| formula | system | theory | ∫(ρ↑ − ρ↓) dV over the atom's Voronoi cell [electrons] | site-projected net spin of s character (PAW sphere) [electrons] | site-projected net spin of p character (PAW sphere) [electrons] | d-orbital spin population in the atom's PAW sphere [electrons] |
|---|---|---|---|---|---|---|
| baddeleyite-type HfO₂ | selenium at the oxygen position, charge -1, spin 1/2, on the O site with 3 Hf at a mean 2.08 Å, about C1 symmetry, nucleus: Se with 4 Hf at 2.45 to 2.96 Å and 3 O at 2.66 to 2.78 Å, part of the defect, 2.47 Å from the atom with the most spin | HSE06 | 0.011 | -0.001 | -0.005 | 0.004 |